Calculated properties

Task: estimate the SevenNet-0 (machine-learned potential) result for Mg on the Sc site (MgSc) in Sc2Ge2S5 [P-3m1, #164] (site fraction 1/8) (remark: doubtful: it includes the strain energy of another functional's geometry).
Answer: substitution energy 1.9 eV

Task: estimate the EAM (force field) result for the NiCu2 (010) surface [Immm, #71] (7.0 Å thick).
Answer: surface energy 2.5 J/m²

Experimentally, the (111) surface of Pt (Fm-3m) has a work function of 5.7 eV (single crystal, (111) face, photoemission).
Task: estimate the GGA-PBEsol result for the (111) surface of Pt [Fm-3m] (20.5 Å film).
Answer: work function 5.8 eV

Q: What does GGA-PBEsol give for SrLiSn [P63/mmc]?
A: The density of states within about 0.4 eV of the Fermi level is 0.228 states/eV per atom.

Task: estimate the r²SCAN result for B on the C site (BC) (next to 6 Hf) in HfNbAlC [P-3m1, #164] (site fraction 1/8).
Answer: density of states within about 0.4 eV of the Fermi level 0.352 states/eV per atom

Task: estimate the r2SCAN+rVV10 result for Al substituting for Mg (site 2 of 3) in MgSnO2 [Pm] (1 in 6).
Answer: calculated gap between filled and empty levels 0.000 eV

In experiments on Ge (Ia-3), a = 6.932 Å (BC8, 298 K, metastable, recovered from high pressure, powder X-ray diffraction) and the density is 5846 kg/m³ (δ, cubic, metastable, decompressed from high pressure).
Task: estimate the GGA-PBE result for Ge [Ia-3].
Answer: lattice constant a 7.062 Å, density 5.479 g/cm³, mean distance to the nearest neighbour 2.477 Å and shortest distance between two atoms other than H 2.477 Å

Task: estimate the GGA-PBEsol result for the body-centered cubic Nb (311) surface (5.5 Å thick).
Answer: mean distance to the nearest neighbour 2.639 Å, distance between the film's outermost nuclei 4.353 Å and shortest distance between two atoms 2.527 Å

Q: What does SevenNet-0 (machine-learned potential) give for YScTa2O8 [P2, #3]?
A: The shear modulus (Hill average) is 53.85 GPa, the Young's modulus (Hill average) is 143.7 GPa, the highest zone-centre vibration of the computed cell is 784.7 cm⁻¹, the energy of mixing from YTaO4 and ScTaO4 in the P2/c structure is 12.40 meV/atom, the Poisson's ratio (Hill average) is 0.334 and the longitudinal speed of sound in a polycrystal is 5.621 km/s.

Task: estimate the PBE+D3(BJ) result for CeLaTeI2 [R3m].
Answer: density of states within about 0.2 eV of the Fermi level 1.459 states/eV per atom, spin polarisation near the Fermi level 67.14 % and largest spin moment on one atom 1.048 μB

Task: estimate the r²SCAN result for a thin film exposing the (110) face of InAs (with a thickness of about 13 Å).
Answer: ionization potential 5.1 eV

Experimentally, GaP (F-43m) has a surface energy of 0.94 J/m² ((110) face, fracture energy, fracture experiments).
Q: What does PBE+D3(BJ) give for the (10-10) surface of wurtzite GaP [P63mc] (6.7 Å film) (remark: doubtful: it includes the strain energy of another functional's geometry)?
A: The surface energy is 0.9 J/m².

Q: What does PBEsol0 give for S on the As site (SAs) (site 3 of 5) in ordered AlP0.375As0.625 [Cm, #8] (site fraction 1/10)?
A: The calculated widest gap near the Fermi level is 1.871 eV and the calculated gap between filled and empty levels is 0.000 eV.

Q: What does r²SCAN give for the ThCu2Si2 (100) surface [P4/nmm, #129] (4.1 Å thick)?
A: The mean distance to the nearest neighbour is 2.452 Å, the distance between the film's outermost nuclei is 2.655 Å and the shortest distance between two atoms is 2.310 Å.

Task: estimate the GGA-PBEsol result for the HfSiC2 (11-20) surface [R3m, #160] (9.9 Å thick).
Answer: mean distance to the nearest neighbour 1.930 Å, distance between the film's outermost nuclei 8.587 Å and shortest distance between two atoms 1.815 Å

Task: estimate the rev-vdW-DF2 result for IrPtSi2 [Pmn21, #31].
Answer: bulk modulus 204 GPa

Task: estimate the GGA-PBEsol result for Ti on the Al site (TiAl) (site 2 of 2) in ordered Al0.4Ga0.6As [Cm, #8] (site fraction 1/6) (remark: doubtful: it includes the strain energy of another functional's geometry).
Answer: substitution energy 1.0 eV

Task: estimate the r²SCAN result for the Zr3Ta2C5 (100) surface [R-3m, #166] (8.4 Å thick).
Answer: density of states within about 0.2 eV of the Fermi level 0.452 states/eV per atom

Task: estimate the HSE result for O substituting for N (site 3 of 4) in GeSi2N4 [P21/m] (1 in 16).
Answer: calculated widest gap near the Fermi level 2.389 eV, calculated gap between filled and empty levels 1.408 eV, net spin moment of the cell 0.998 μB and largest spin moment on one atom 0.345 μB

Measurements on LiTaO3 (R3c) find a band gap of 4.7 eV.
Task: estimate the r²SCAN result for ferroelectric LiTaO3.
Answer: calculated widest gap near the Fermi level 4.255 eV and calculated gap between filled and empty levels 4.255 eV

Q: What does PBE+D3 give for the neutral H interstitial (H_{i}) in α-Mg (36-site supercell, all Δμ = 0 relative to the elemental phases) (remark: doubtful: it includes the strain energy of another functional's geometry)?
A: The formation energy is 0.2 eV.

Q: What does GGA-PBEsol give for ordered In0.375Al0.125Ga0.5As [Pm, #6] (remark: doubtful: it includes the strain energy of another functional's geometry)?
A: The energy of mixing from In3Ga5As8 and In3Al5As8 in the Amm2 structure is 0.591 meV/atom.

Q: What does LDA give for a neutral Sn vacancy defect (VSn) (site 2 of 2) in Sn2Si4C5Ge [P3m1, #156] (36-site supercell, all Δμ = 0 relative to the elemental phases) (remark: doubtful: it includes the strain energy of another functional's geometry)?
A: The formation energy is 4.2 eV.

Task: estimate the PBE+D3(BJ) result for a 2D form of ordered Al0.25In0.5Ga0.25Se (remark: doubtful).
Answer: ionization potential 6.0 eV

Task: estimate the GGA-PBEsol result for MoB2 [P63/mmc, #194] (remark: doubtful).
Answer: density of states within about 0.4 eV of the Fermi level 0.286 states/eV per atom

Q: What does GGA-PBE give for the (10-11) surface of Ni6MoSi6 [P6/mmm] (11.0 Å film)?
A: The surface energy is 1.8 J/m².

Task: estimate the GGA-PBEsol result for the ordered GaAs0.8Sb0.2 (11-20) surface [R3m, #160] (8.1 Å thick).
Answer: ionization potential 4.9 eV

Q: What does r²SCAN give for Pt substituting for Ir in hcp Ir [P63/mmc] (1 in 36) (remark: doubtful: it includes the strain energy of another functional's geometry)?
A: The substitution energy is 0.4 eV.

Q: What does GGA-PBE give for a sheet of V2Cl3Br3?
A: The largest spin moment on one atom is 1.770 μB.

Q: What does GGA-PBE give for TaWMo [Fmm2, #42]?
A: The volume is 17 Å³ per atom.

Task: estimate the r²SCAN result for W on the Ti site (WTi) in CsCl-type TiRu (12.5% W substitution).
Answer: lattice constant a 3.072 Å, mean distance from the doped site to its 8 nearest neighbours 2.667 Å and change in volume per atom 0.186 %

Task: estimate the PET-MAD-S 1.6 (machine-learned potential) result for a neutral native Al interstitial (Al_{i}) in ZrTaAlC [P-3m1, #164] (32-site supercell, all Δμ = 0 relative to the elemental phases).
Answer: formation energy 0.1 eV